Calculated properties

K₃Sb in P6₃/mmc by HSE06 => computed bandgap energy 0.9 eV; vs lab value: band gap 1.1 eV (hexagonal, Na3As type, n-type)